DFT results

## Ra3MnN3 (P63/m)
r²SCAN+rVV10 results
mean Bader basin volume (Ra): 33.4 Å³
mean Bader basin volume (Mn): 14.3 Å³
mean Bader basin volume (N): 17.7 Å³